DFT results

* rock salt hafnium carbide, +3% biaxial strain parallel to (110), zero out-of-plane strain: PBE (remark: without LO-TO splitting) ω_max(Γ) 400 cm-1